Computed values

Mo5W3 in Pmm2, niobium replacing molybdenum (site 3 of 5), 1 in 20
functional: PBEsol
DOS within ~0.4 eV of E_F: 0.559 states/eV per atom